{"compound": "low-density a-InGaZnO4 (ρ = 4.75 g/cm³)", "system": "In atom (bonded to 5 O at 2.09 to 2.31 Å), quenched structure 2, no defects", "method": "r2SCAN with semicore states", "remark": "such values missed their lab check, which had only other elements; a learned potential made the glass", "¹¹⁵In quadrupole coupling C_Q (eQV_zz/h) [MHz]": -170}
{"compound": "wurtzite AlN with B on 16.7% of the cation sites, with the dopants confined to every second basal plane", "system": "stress-free, Al40B8N48 cell, single domain", "method": "r²SCAN", "remark": "not checked against measurements", "stiffness matrix element C11 [GPa]": 398, "stiffness matrix element C12 [GPa]": 134, "stiffness matrix element C13 [GPa]": 113, "stiffness matrix element C33 [GPa]": 410, "stiffness matrix element C44 [GPa]": 129}
{"compound": "an adlayer of CH3C on Rh(211)", "system": "1.07 nm² cell", "method": "rev-vdW-DF2", "remark": "the surface itself rearranges; a forced packing, past saturation", "WF at 13.1 per nm² [eV]": 2.76, "q_Bader per adsorbate (average, 13.1 nm⁻²) [e]": -0.28}
{"compound": "OH-terminated a-SiO2, 4.1 OH/nm²", "system": "etch step (*O)3SiF + HF(g) + H2O(g) → (*O)2SiF2 + *OH + H2O(g) (HF breaking the Si-O back bond, with H2O as the proton's relay), initial first coordination shell of one Si: F at 1.58 Å and O at 1.60, 1.61, 1.63 Å, in-plane cell area 1.45 nm²", "method": "r2SCAN+rVV10", "remark": "one patch of a glass that a learned potential made; one site of one small amorphous model; the reference surface relaxed to a lower form; the surface is metastable, as it has a lower form", "Si-F separation at the saddle point (bond formed in the reaction) [Å]": 1.78, "O-H distance at the transition state (a bond that the reaction forms, shorter of two) [Å]": 1.03, "O-H distance at the transition state (a bond that the reaction forms, longer of two) [Å]": 1.51, "r(F-H) at the TS, bond broken [Å]": 1.44, "r(O-H) at the TS, bond broken [Å]": 1.04, "r(Si-O) at the TS, bond broken [Å]": 1.73}
{"compound": "amorphous phase of In-Ga-Zn-O with 10:1:1 cation stoichiometry", "system": "In atom (bonded to 5 O and 1 H; to 5 O without the defect; 2.01 Å from the defect) at interstitial H (charge -1; as H on metal; nearest metals In at 2.0 Å, In at 2.0 Å, In at 2.5 Å, In at 3.0 Å and Zn at 3.1 Å)", "method": "r²SCAN", "remark": "not checked against measurements; a learned potential made the glass; usually not the lowest form at this charge; without the cell's charged background, about 0.2 eV higher per unit of positive charge; with the core hole its sign may differ", "initial-state In 1s core-level binding energy shift relative to the In average in the defect-free film [eV]": 0.04, "initial-state contribution to the In 1s binding energy shift, referenced to the same atom with no defect present [eV]": -0.07}
{"compound": "Cu segregated at the fcc Al Σ5 (310)[001] symmetric tilt GB", "system": "solute coverage 0.99 atoms/nm²", "method": "PBEsol", "remark": "the same calculation in r2SCAN missed its lab check", "E_seg at the most stable site (reference: most stable site in bulk Al, negative = bound) [eV]": -0.50}
{"compound": "amorphous Si2N2O", "system": "reaction Si-O + H2 → Si-H + H-O of one molecule with one Si-O bond, at one 1.64 Å bond picked for a low transition state, with the attacked Si bonded to 1 O and 3 N, and the leaving O to 2 Si at an angle of 115° to the bond", "method": "r2SCAN+rVV10", "remark": "this method missed its lab check on reaction energies; a learned potential made the glass; the attacked bond doesn't fully break", "ΔG of reaction at 25 °C, 1 bar per gas [eV]": 1.61, "ΔG of reaction at 400 °C, 1 bar per gas [eV]": 2.11, "ΔG of reaction at 900 °C, 1 bar per gas [eV]": 2.77}
{"compound": "the gas-phase ion-pair formation e⁻ + SnH3(SMe) → SnH3⁺ + SMe⁻ + e⁻", "method": "B2GP-PLYP-D3(BJ)//ωB97X-D3(BJ)", "remark": "not checked against measurements", "thermodynamic threshold energy at 0 K [eV]": 8.75}
{"compound": "gas-phase EI fragmentation CH2F + e⁻ → [CH2]⁺ + F + 2e⁻", "method": "r2SCAN-D4//ωB97X-D3(BJ)", "remark": "not checked against measurements", "thermodynamic threshold energy at 0 K [eV]": 15.69}
{"compound": "Si(110) with a monolayer of F (one on each outermost Si atom)", "system": "etch step (*Si)(*SiF)2SiF + MeOH(g) → (*Si)(*SiF)2Si(OCH3) + HF(g) (MeOH replacing F), simulation box with 1.25 nm² in-plane area", "method": "transition-state theory on HSE06-D3(BJ)//r2SCAN+rVV10 with a ωB97M-V cluster correction", "remark": "r2SCAN+rVV10 missed its lab check on barriers", "log10 reaction rate (s⁻¹ per free site, from gas, 1 Torr, 25 °C)": -11.7, "log10 reaction rate (s⁻¹ per free site, from gas, 1 Torr, 250 °C)": -6.2, "log10 reaction rate (s⁻¹ per free site, from gas, 1 Torr, 600 °C)": -3.1, "log10 of the elementary-step rate constant in s⁻¹ from the adsorbed state at T = 25 °C": -7.8, "log10 of the elementary-step rate constant in s⁻¹ from the adsorbed state at T = 250 °C": 0.8, "log10 of the elementary-step rate constant in s⁻¹ from the adsorbed state at T = 600 °C": 5.3}
{"compound": "indium zinc oxide (amorphous, 5 In per 1 Zn)", "system": "O atom (bonded to 4 In; 3.40 Å from the defect) at an O vacancy holding one H (charge +1; as H on metal; the missing O was bonded to 4 In; nearest metals In at 2.2 Å, In at 2.3 Å, In at 2.5 Å, In at 2.7 Å and Zn at 2.9 Å)", "method": "HSE06 on r2SCAN geometries", "remark": "such values missed their lab check; a learned potential made the glass; the sign means little, as η is near 1", "¹⁷O quadrupole coupling constant (C_Q) [MHz]": -3.05}
{"compound": "indium zinc oxide (amorphous, 1 In per 2 Zn)", "system": "O atom (bonded to 1 In and 3 Zn; 2.86 Å from the defect) at an O vacancy (charge 0; the missing O was bonded to 2 In and 2 Zn; nearest metals In at 2.0 Å, Zn at 2.0 Å, Zn at 2.1 Å, In at 2.4 Å and Zn at 3.4 Å)", "method": "LAK on r2SCAN geometries", "remark": "such values missed their lab check; a learned potential made the glass; it may ionize in a larger cell; the sign means little, as η is near 1", "¹⁷O quadrupole coupling constant (C_Q) [MHz]": 2.04}